1. (001)-oriented ZnMgCuF6 surface (space group P42nm), CuF2 termination above MgF2, from the bulk band edges: HSE06 hybrid DFT ionization potential 7.70 eV
2. (001)-oriented Cr5AgS8 surface (space group P21/m), Ag termination above 2 S, from the bulk band edges: HSE06 hybrid DFT CBM depth below vacuum 3.67 eV